Crystal & Case & Method & Remark & Result \\
\hline
CO adlayer on the Co/Si-terminated CoSi$_2$(110) surface & periodic surface cell of 1.21 square nanometres & optB88-vdW//rev-vdW-DF2 & not checked against measurements & average adsorption energy per adsorbate at a coverage of 0.8 nm⁻² (negative if bound) -1.71 eV; average adsorption energy per adsorbate at a coverage of 3.3 nm⁻² (negative if bound) -1.74 eV; average adsorption energy per adsorbate at a coverage of 4.9 nm⁻² (negative if bound) -1.77 eV; average adsorption energy per adsorbate at a coverage of 5.8 nm⁻² (negative if bound) -1.64 eV; average adsorption energy per adsorbate at a coverage of 6.6 nm⁻² (negative if bound) -1.56 eV; average adsorption energy per adsorbate at a coverage of 8.2 nm⁻² (negative if bound) -1.42 eV \\
CH$_3$ adlayer on the Si-terminated NbSi$_2$ (10-12) facet & periodic surface cell of 1.53 square nanometres & RPBE//rev-vdW-DF2 & not checked against measurements & average adsorption energy per adsorbate at a coverage of 0.7 nm⁻² (negative if bound) -2.03 eV; average adsorption energy per adsorbate at a coverage of 2.6 nm⁻² (negative if bound) -1.98 eV; average adsorption energy per adsorbate at a coverage of 3.9 nm⁻² (negative if bound) -1.97 eV; average adsorption energy per adsorbate at a coverage of 5.2 nm⁻² (negative if bound) -1.96 eV \\
CH$_2$CHCHCH$_2$/Rh(211) & periodic surface cell of 1.07 square nanometres & rev-vdW-DF2 & at best metastable in rev-vdW-DF2; a forced packing, past saturation & average adsorption energy per adsorbate at a coverage of 4.7 nm⁻² (negative if bound) -1.41 eV \\
AlF adlayer on the Al/Ni-terminated NiAl(110) surface & periodic surface cell of 0.94 square nanometres & r²SCAN+rVV10//rev-vdW-DF2 & not checked against measurements; lies above a mixture of thinner and denser layers in rev-vdW-DF2 & average adsorption energy per adsorbate at a coverage of 4.3 nm⁻² (negative if bound) -2.74 eV; average adsorption energy per adsorbate at a coverage of 6.4 nm⁻² (negative if bound) -2.85 eV; average adsorption energy per adsorbate at a coverage of 11.7 nm⁻² (negative if bound) -2.82 eV \\
NH$_3$ adlayer on the Al/Ir-terminated IrAl(110) surface & periodic surface cell of 1.02 square nanometres & RPBE//rev-vdW-DF2 & not checked against measurements; at best metastable in rev-vdW-DF2 & average adsorption energy per adsorbate at a coverage of 7.8 nm⁻² (negative if bound) 0.14 eV \\
C$_2$H$_4$ adlayer on Si-terminated MnP-type RhSi(011) (b < a < c) & periodic surface cell of 1.58 square nanometres & optB88-vdW//rev-vdW-DF2 & not checked against measurements; a forced packing, past saturation; lies above a mixture of thinner and denser layers in rev-vdW-DF2 & average adsorption energy per adsorbate at a coverage of 5.7 nm⁻² (negative if bound) -0.79 eV \\
an adlayer of CH3 on Si-terminated IrSi(011) (axes b < a < c) & 1.57 nm² cell & r²SCAN+rVV10//rev-vdW-DF2 & not checked against measurements; a forced packing, past saturation & average adsorption energy per adsorbate at a coverage of 11.4 nm⁻² (negative if bound) -1.77 eV; average adsorption energy per adsorbate at a coverage of 12.1 nm⁻² (negative if bound) -1.63 eV \\
CH$_3$ adlayer on the Al/Rh-terminated RhAl(110) surface & periodic surface cell of 1.01 square nanometres & r²SCAN+rVV10//rev-vdW-DF2 & not checked against measurements; a forced packing, past saturation & average adsorption energy per adsorbate at a coverage of 11.9 nm⁻² (negative if bound) -1.20 eV \\
adlayer of vtms on Cu(111) & 0.9 nm² cell, vtms: vinyltrimethylsilane, SiC5H12 & rev-vdW-DF2 & not checked against measurements & average adsorption energy per adsorbate at a coverage of 1.1 nm⁻² (negative if bound) -0.59 eV; average adsorption energy per adsorbate at a coverage of 2.2 nm⁻² (negative if bound) -0.61 eV \\
adlayer of cymene on Ru(10-11) & 1.59 nm² cell, cymene: p-cymene & RPBE//rev-vdW-DF2 & not checked against measurements; at best metastable in rev-vdW-DF2; a forced packing, past saturation & average adsorption energy per adsorbate at a coverage of 3.2 nm⁻² (negative if bound) 2.75 eV; average adsorption energy per adsorbate at a coverage of 3.8 nm⁻² (negative if bound) 4.02 eV \\
NO adlayer on the Al-terminated RuAl (100) facet & periodic surface cell of 1.07 square nanometres & RPBE//rev-vdW-DF2 & not checked against measurements; the surface itself rearranges; at best metastable in rev-vdW-DF2; the program warned about an electronic state & average adsorption energy per adsorbate at a coverage of 12.1 nm⁻² (negative if bound) -1.53 eV \\
NO adlayer on the Ni/Si-terminated NiSi(111) surface & periodic surface cell of 1.16 square nanometres & r²SCAN+rVV10//rev-vdW-DF2 & not checked against measurements; may be too high, as it was run without spin & average adsorption energy per adsorbate at a coverage of 0.9 nm⁻² (negative if bound) -2.98 eV \\